DFT results

With MACE-MPA-0 (machine-learned potential), we obtain for Cu2MgSnSSe3 (Cm) a lowest optical phonon frequency at Γ (imaginary shown as negative) of 58.45 cm⁻¹. Calculations on LiSrCuF6 (lithium strontium copper fluoride) (P312) with SevenNet-0 (machine-learned potential) (remark: without LO-TO splitting) yield a highest phonon wavenumber at q = 0 (without LO–TO splitting) of 437 cm⁻¹. Calculations on the Ag-Ti compound AgTi5 (P-6m2) with r2SCAN yield a theoretical band gap of 0.00 eV. Calculations on Ca2HfTaSb4 (calcium hafnium tantalum antimonide) (P2/m) with r2SCAN (remark: without LO-TO splitting) yield a highest phonon wavenumber at q = 0 (without LO–TO splitting) of 209 cm⁻¹. Calculations on the Fe-Ag-Ni compound FeAgNi (I4mm) (lattice fixed to that of FeRhNi) with MN15-L yield a magnetic moment of 1.22 μB/atom. With HSE06, we obtain for Cd2Sn2As3Sb (C2) a volume per atom of 29.8 Å³/atom. Calculations on AgSb3S6 (P-1) (lattice fixed to that of AgBi3S6) with PBEsol (remark: doubtful: differences from other cells or methods may come from unequal k-meshes, smearings or other settings; without LO-TO splitting) yield a highest phonon wavenumber at q = 0 (without LO–TO splitting) of 309 cm⁻¹. Calculations on CdCo3Ge2 (P6/mmm) with HSE03 (remark: doubtful) yield a spin polarization around the Fermi energy of -25.02 %.